Formula, System, Method, Remark, Quadrupole coupling constant C_Q of ¹¹⁵In [MHz]
amorphous InGaZnO4, "In atom (bonded to 6 O; 3.64 Å from the defect) at an O vacancy (charge +2; the missing O was bonded to 2 In, 1 Ga and 1 Zn; nearest metals In at 2.3 Å, In at 2.3 Å, Zn at 2.5 Å, Ga at 2.9 Å and Ga at 3.2 Å)", LAK on r²SCAN geometries, "such values missed their lab check, which had only other elements; a learned potential made the glass", 79